Simulation summary

crystal; space group; system; method; remark; result; observed
ordered Sb2Te2.5Se0.5; Pm, monoclinic; -; PET-OMAD-S+D3(BJ) (machine-learned potential); -; formation energy -0.13 eV atom⁻¹; -
zircon-type scandium phosphate(110); -; 4.7-Å-thick slab; RPBE; -; IP 7.62 eV; -
calcium disilicide; Fddd, orthorhombic; -; r²SCAN; -; "lattice parameter a 6.043 Å; unit-cell parameter b 6.057 Å; cell parameter along the c axis 13.49 Å; density ρ 2.590 g/cm3; average nearest-neighbor distance ⟨d_NN⟩ 2.558 Å; Ca–neighbour distance averaged over the 12 closest atoms 3.186 Å"; CaSi2 (C12, R-3m): density = 2.5 g/cm³
LuLa; -; thin film exposing the (11-20) face, film thickness ~11 Å; GGA-PBE; -; density of electronic states g(E) within roughly 0.2 eV on either side of the Fermi level 1.705 states/eV per atom; -
zirconium silicon telluride(100); P4/nmm, tetragonal; 3.7-Å-thick slab; HSE; -; E_vac − E_F 4.76 eV; -
AgAl; R-3m, rhombohedral; neutral Ag_i, silver-rich, 32 atoms/cell; GGA-PBE; doubtful: it includes the strain energy of another functional's geometry; formation energy E_f 3.07 eV; -
CuCrBr4; P2/m, monoclinic; atomically thin sheet, thickness of 2 layers; HSE; -; magnetization M 0.50 μ_B/atom; -
Sc2GaN3(001); I4/mmm, tetragonal; 13.2-Å-thick slab; PW91; -; computed E_g^dir 0.294 eV; -